Simulation summary

a-InGaZnO₄ (low density, 5.24 g/cc), In atom (bonded to 5 O at 2.08 to 2.25 Å), melt-quench model no. 7, without defects; LAK on r²SCAN geometries (remark: such values missed their lab check, which had only other elements; a learned potential made the glass); quadrupole coupling C_Q of ¹¹⁵In 217 MHz